formula & system & method & remark & result \\
\hline
Pd(111) at zero adsorbate coverage & etch step CF4(g) → CF3 (on 1 Pd) + F (on 3 Pd) (CF4 breaking its C-F bond), periodic surface cell, 1.05 nm² in area & transition-state theory on r2SCAN+rVV10 & not checked against measurements; r2SCAN+rVV10's magnetism here may be an artefact & log10 of the rate of crossing the barrier in s⁻¹ (from the gas at 1 Torr, per free site, 25 °C) -28.8; log10 of the rate of crossing the barrier in s⁻¹ (from the gas at 1 Torr, per free site, 250 °C) -14.4; log10 of the rate of crossing the barrier in s⁻¹ (from the gas at 1 Torr, per free site, 600 °C) -6.6; log10 of the rate constant of crossing the barrier in s⁻¹ (from the adsorbed state, 25 °C) -23.1; log10 of the rate constant of crossing the barrier in s⁻¹ (from the adsorbed state, 250 °C) -7.2; log10 of the rate constant of crossing the barrier in s⁻¹ (from the adsorbed state, 600 °C) 1.3 \\
trimethylsilylated α-cristobalite SiO₂(101) with 2.4 OSiMe3 and 2.4 OH per nm² & etch step (*O)Si(CH3)3 + HCl(g) → (*O)SiCl(CH3)2 + CH4(g) (HCl replacing CH3), periodic surface cell, 1.63 nm² in area & transition-state theory on r2SCAN+rVV10 & this method missed its lab check on barriers & log10 of the rate of crossing the barrier in s⁻¹ (from the gas at 1 Torr, per free site, 25 °C) -20.4; log10 of the rate of crossing the barrier in s⁻¹ (from the gas at 1 Torr, per free site, 250 °C) -10.7; log10 of the rate of crossing the barrier in s⁻¹ (from the gas at 1 Torr, per free site, 600 °C) -5.4; log10 of the rate constant of crossing the barrier in s⁻¹ (from the adsorbed state, 25 °C) -18.2; log10 of the rate constant of crossing the barrier in s⁻¹ (from the adsorbed state, 250 °C) -5.2; log10 of the rate constant of crossing the barrier in s⁻¹ (from the adsorbed state, 600 °C) 1.7 \\
clean Si(001)-2×1 & reaction PH3(g) → PH2* + H* (dissociative adsorption; PH2 goes to the Si atom and H to the Sb atom) at the two atoms of one dimer (bare Si and bare Sb), 2.36 nm² cell & transition-state theory on rev-vdW-DF2//r2SCAN+rVV10 & r2SCAN+rVV10 missed its lab check on barriers & log10 of the rate of crossing the barrier in s⁻¹ (from the gas at 1 Torr, per free site, 400 °C) 0.5; log10 of the rate of crossing the barrier in s⁻¹ (from the gas at 1 Torr, per free site, 600 °C) 1.0; log10 of the rate of crossing the barrier in s⁻¹ (from the gas at 1 Torr, per free site, 800 °C) 1.4; log10 of the rate of crossing the barrier in s⁻¹ (from the gas at 1 Torr, per free site, 1000 °C) 1.7 \\
(2×1) phase of H-capped Si(001) & reaction SiH3CH3(g) + H* → SiH2CH3* + H2(g) (exchange with a surface group; the two bonds swap partners) at a surface Si atom, simulation box cross-sectional area: 2.36 nm2 & transition-state theory on rev-vdW-DF2//r2SCAN+rVV10 & not checked against measurements & log10 of the rate of crossing the barrier in s⁻¹ (from the gas at 1 Torr, per free site, 400 °C) -13.3; log10 of the rate of crossing the barrier in s⁻¹ (from the gas at 1 Torr, per free site, 600 °C) -9.6; log10 of the rate of crossing the barrier in s⁻¹ (from the gas at 1 Torr, per free site, 800 °C) -7.3; log10 of the rate of crossing the barrier in s⁻¹ (from the gas at 1 Torr, per free site, 1000 °C) -5.6; log10 of the rate constant of crossing the barrier in s⁻¹ (from the adsorbed state, 400 °C) -4.5; log10 of the rate constant of crossing the barrier in s⁻¹ (from the adsorbed state, 600 °C) -0.6 \\
bare Ge(100), with buckled dimers (p(2×2)) & etch step CCl4(g) → CCl3 (on 1 Ge) + Cl (on 1 Ge) (CCl4 breaking its C-Cl bond), 1.28 nm² cell & transition-state theory on r2SCAN+rVV10 & not checked against measurements & log10 of the rate of crossing the barrier in s⁻¹ (from the gas at 1 Torr, per free site, 600 °C) 4.0; log10 of the rate constant of crossing the barrier in s⁻¹ (from the adsorbed state, 25 °C) 10.3; log10 of the rate constant of crossing the barrier in s⁻¹ (from the adsorbed state, 250 °C) 11.4; log10 of the rate constant of crossing the barrier in s⁻¹ (from the adsorbed state, 600 °C) 12.0 \\
H-covered GaP(001)-2×2 & reaction Al(CH3)3(g) + H* → Al(CH3)2* + CH4(g) (exchange with a surface group; the molecule's C atom bonds to the surface group's H atom, and the rest of the molecule stays on the surface) at a surface P atom, a single H on every dimer, surface cell of 1.18 nm² & transition-state theory on rev-vdW-DF2//r2SCAN+rVV10 & not checked against measurements & log10 of the rate of crossing the barrier in s⁻¹ (from the gas at 1 Torr, per free site, 400 °C) 0.6; log10 of the rate of crossing the barrier in s⁻¹ (from the gas at 1 Torr, per free site, 550 °C) 0.6; log10 of the rate of crossing the barrier in s⁻¹ (from the gas at 1 Torr, per free site, 700 °C) 0.6; log10 of the rate constant of crossing the barrier in s⁻¹ (from the adsorbed state, 400 °C) 6.8; log10 of the rate constant of crossing the barrier in s⁻¹ (from the adsorbed state, 550 °C) 7.9; log10 of the rate constant of crossing the barrier in s⁻¹ (from the adsorbed state, 700 °C) 8.6 \\
clean monoclinic ZrO₂(-111) surface & ligand transfer O* + SO2Cl2 → O-SO2Cl* + Cl*, which hands Cl to a top Zr atom (originally bonded to 6 O), periodic surface cell, 1.33 nm² in area & transition-state theory on RPBE//r2SCAN+rVV10 & not checked against measurements & log10 of the rate of crossing the barrier in s⁻¹ (from the gas at 1 Torr, per free site, 150 °C) -10.3; log10 of the rate of crossing the barrier in s⁻¹ (from the gas at 1 Torr, per free site, 250 °C) -8.2; log10 of the rate of crossing the barrier in s⁻¹ (from the gas at 1 Torr, per free site, 350 °C) -6.8 \\
H-precovered GaN(0001) & reaction GaCl(g) + H* → GaHCl* (insertion in a surface bond) at a surface Ga atom, H-covered to 0.75 monolayer, 1.05 nm² periodic surface cell & transition-state theory on r2SCAN+rVV10 & not checked against measurements & log10 of the rate of crossing the barrier in s⁻¹ (from the gas at 1 Torr, per free site, 700 °C) 1.6; log10 of the rate of crossing the barrier in s⁻¹ (from the gas at 1 Torr, per free site, 900 °C) 1.7; log10 of the rate of crossing the barrier in s⁻¹ (from the gas at 1 Torr, per free site, 1100 °C) 1.8; log10 of the rate constant of crossing the barrier in s⁻¹ (from the adsorbed state, 700 °C) 3.4; log10 of the rate constant of crossing the barrier in s⁻¹ (from the adsorbed state, 900 °C) 5.0; log10 of the rate constant of crossing the barrier in s⁻¹ (from the adsorbed state, 1100 °C) 6.2 \\
fluorinated (-111) surface of monoclinic HfO₂ with 18.3 F atoms per nm² & ligand transfer F* + Si(CH3)4 → CH3* + SiF(CH3)3, which hands CH3 to a top Hf atom (originally bonded to 5 F and 3 O), periodic surface cell, 1.31 nm² in area & transition-state theory on RPBE//r2SCAN+rVV10 & r2SCAN+rVV10 missed its lab check on barriers; a higher saddle may lie on the way; other bonds change too; the products lie above the transition state; the starting site has a lower form; the surface is metastable, as it has a lower form & log10 of the rate of crossing the barrier in s⁻¹ (from the gas at 1 Torr, per free site, 150 °C) -35.1; log10 of the rate of crossing the barrier in s⁻¹ (from the gas at 1 Torr, per free site, 250 °C) -28.3; log10 of the rate of crossing the barrier in s⁻¹ (from the gas at 1 Torr, per free site, 350 °C) -23.7 \\
(0001) surface of β-Si₃N₄ with 6.0 NH₂ nm⁻² and 6.0 NH nm⁻² & etch step (*N)Si(OH)3 + HF(g) → *NH + SiF(OH)3(g) (HF breaking the last Si-N back bond; once the site has reacted with 2 H2O), periodic surface cell, 1.50 nm² in area & transition-state theory on HSE06-D3(BJ)//r2SCAN+rVV10 & r2SCAN+rVV10 missed its lab check on barriers; a higher saddle may lie on the way; a lower path may exist & log10 of the rate of crossing the barrier in s⁻¹ (from the gas at 1 Torr, per free site, 250 °C) -3.7; log10 of the rate of crossing the barrier in s⁻¹ (from the gas at 1 Torr, per free site, 600 °C) -1.2; log10 of the rate constant of crossing the barrier in s⁻¹ (from the adsorbed state, 25 °C) -12.1; log10 of the rate constant of crossing the barrier in s⁻¹ (from the adsorbed state, 250 °C) -1.3; log10 of the rate constant of crossing the barrier in s⁻¹ (from the adsorbed state, 600 °C) 4.4 \\
bilayer-stepped 4H-SiC(0001), otherwise H-saturated & reaction SiCl2(g) + CH3* → CH2(SiHCl2)* (insertion in a surface bond) at a surface C atom at a step's edge, H* on an C next to the site, 2.62 nm² cell & transition-state theory on r2SCAN+rVV10 & not checked against measurements & log10 of the rate of crossing the barrier in s⁻¹ (from the gas at 1 Torr, per free site, 1100 °C) -3.6; log10 of the rate of crossing the barrier in s⁻¹ (from the gas at 1 Torr, per free site, 1350 °C) -2.7; log10 of the rate of crossing the barrier in s⁻¹ (from the gas at 1 Torr, per free site, 1600 °C) -2.0; log10 of the rate constant of crossing the barrier in s⁻¹ (from the adsorbed state, 1100 °C) 5.7; log10 of the rate constant of crossing the barrier in s⁻¹ (from the adsorbed state, 1350 °C) 6.7; log10 of the rate constant of crossing the barrier in s⁻¹ (from the adsorbed state, 1600 °C) 7.5 \\
clean Si(001)-(2×1) with one top-layer Ga neighbour that is not bonded to the reaction site, at the nearest like site & reaction SiH3CH3(g) → SiH2CH3* + H* (dissociative adsorption) at the two atoms of one dimer (bare Si and bare Si), slab model with a 2.36 nm² lateral cell & transition-state theory on rev-vdW-DF2//r2SCAN+rVV10 & r2SCAN+rVV10 missed its lab check on barriers & log10 of the rate of crossing the barrier in s⁻¹ (from the gas at 1 Torr, per free site, 400 °C) 2.2; log10 of the rate of crossing the barrier in s⁻¹ (from the gas at 1 Torr, per free site, 600 °C) 2.1; log10 of the rate of crossing the barrier in s⁻¹ (from the gas at 1 Torr, per free site, 800 °C) 2.1; log10 of the rate of crossing the barrier in s⁻¹ (from the gas at 1 Torr, per free site, 1000 °C) 2.2; log10 of the rate constant of crossing the barrier in s⁻¹ (from the adsorbed state, 400 °C) 9.7; log10 of the rate constant of crossing the barrier in s⁻¹ (from the adsorbed state, 600 °C) 10.2 \\
otherwise H-terminated diamond (111) surface & reaction C2H2(g) → C2H2* (addition to dangling bonds; one C atom bonds to each site) at two neighbouring top atoms (bare C and bare C), slab model with a 0.88 nm² lateral cell & transition-state theory on r2SCAN+rVV10 & this method missed its lab check on barriers; a spin crossing wasn't calculated; a structure isn't fully relaxed; its electronic state is in doubt & log10 of the rate of crossing the barrier in s⁻¹ (from the gas at 1 Torr, per free site, 700 °C) 4.0; log10 of the rate of crossing the barrier in s⁻¹ (from the gas at 1 Torr, per free site, 900 °C) 4.0; log10 of the rate of crossing the barrier in s⁻¹ (from the gas at 1 Torr, per free site, 1100 °C) 4.0 \\
H-covered Si₀.₅Ge₀.₅(001)-(2×1) under −2.0% epitaxial strain, commensurate with Si & reaction SiCl2(g) + H* → SiHCl2* (insertion in a surface bond) at a surface Si atom, slab model with a 2.36 nm² lateral cell & transition-state theory on r2SCAN+rVV10 & not checked against measurements; one random arrangement of the alloy & log10 of the rate of crossing the barrier in s⁻¹ (from the gas at 1 Torr, per free site, 400 °C) 1.3; log10 of the rate of crossing the barrier in s⁻¹ (from the gas at 1 Torr, per free site, 600 °C) 1.3; log10 of the rate of crossing the barrier in s⁻¹ (from the gas at 1 Torr, per free site, 800 °C) 1.4; log10 of the rate of crossing the barrier in s⁻¹ (from the gas at 1 Torr, per free site, 1000 °C) 1.5; log10 of the rate constant of crossing the barrier in s⁻¹ (from the adsorbed state, 400 °C) 7.9; log10 of the rate constant of crossing the barrier in s⁻¹ (from the adsorbed state, 600 °C) 8.9 \\
clean 2×1 surface of pseudomorphic Si₀.₇₅Ge₀.₂₅(001) with the Si in-plane lattice parameter (in-plane strain −1.0%) & reaction GeH4(g) → GeH3* + H* (dissociative adsorption) at the two atoms of one dimer (bare Ge and bare Ge), slab model with a 2.36 nm² lateral cell & transition-state theory on HSE06-D3(BJ)//r2SCAN+rVV10 & r2SCAN+rVV10 missed its lab check on barriers; one random arrangement of the alloy & log10 of the rate of crossing the barrier in s⁻¹ (from the gas at 1 Torr, per free site, 400 °C) 1.3; log10 of the rate of crossing the barrier in s⁻¹ (from the gas at 1 Torr, per free site, 600 °C) 1.8; log10 of the rate of crossing the barrier in s⁻¹ (from the gas at 1 Torr, per free site, 800 °C) 2.1; log10 of the rate of crossing the barrier in s⁻¹ (from the gas at 1 Torr, per free site, 1000 °C) 2.4; log10 of the rate constant of crossing the barrier in s⁻¹ (from the adsorbed state, 400 °C) 7.1; log10 of the rate constant of crossing the barrier in s⁻¹ (from the adsorbed state, 600 °C) 8.3 \\
otherwise hydrogen-covered silicon (001)-(2×1) surface & reaction Ge2H6(g) → GeH3* + GeH3* (dissociative adsorption; GeH3 goes to the Si atom and GeH3 to the P atom) at the two atoms of one dimer (bare Si and bare P), slab model with a 2.36 nm² lateral cell & transition-state theory on rev-vdW-DF2//r2SCAN+rVV10 & r2SCAN+rVV10 missed its lab check on barriers & log10 of the rate of crossing the barrier in s⁻¹ (from the gas at 1 Torr, per free site, 400 °C) 0.7; log10 of the rate of crossing the barrier in s⁻¹ (from the gas at 1 Torr, per free site, 600 °C) 1.1; log10 of the rate of crossing the barrier in s⁻¹ (from the gas at 1 Torr, per free site, 800 °C) 1.4; log10 of the rate of crossing the barrier in s⁻¹ (from the gas at 1 Torr, per free site, 1000 °C) 1.6; log10 of the rate constant of crossing the barrier in s⁻¹ (from the adsorbed state, 400 °C) 8.8; log10 of the rate constant of crossing the barrier in s⁻¹ (from the adsorbed state, 600 °C) 9.7 \\